At the r2SCAN+rVV10 level, La4GeSe2S in Imma shows a formation energy of -2.1 eV per atom.
According to r2SCAN+rVV10, Cd2Sn2SbP3 in C2 has an electrons per atom (filled shells, Cd 4d) of 10, a band centre from the valence band top (filled shells, Cd 4d) of -8.54 eV, an electrons per atom (filled shells, Sn 5s) of 1.3, a band centre from the valence band top (filled shells, Sn 5s) of -8.29 eV, an electrons per atom (filled shells, Sn 5p) of 2.3 and an electrons per atom (filled shells, Sb 5s) of 1.7.
According to r²SCAN, strontium lithium nitridoaluminate in P$\bar{1}$ has an elastic constant (C44) of 97.5 GPa, an elastic constant (C55) of 101 GPa, an elastic constant (C66) of 110 GPa, an elastic constant (C14) of -1.2 GPa, an elastic constant (C15) of 13.1 GPa and an elastic constant (C16) of 0.4 GPa.
At the r²SCAN level, Ca$_{3}$Pd$_{2}$Pt$_{7}$ in R$\bar{3}$m (remark: metallic, and in good metals electrons carry most of the heat) shows a bulk over shear modulus of 2.44, a longitudinal sound speed of 4.34 km/s, a transverse sound speed of 2.23 km/s, a mean sound speed of 2.50 km/s, a Debye temperature of 282 K and a minimum lattice thermal conductivity of 0.70 W/(m K).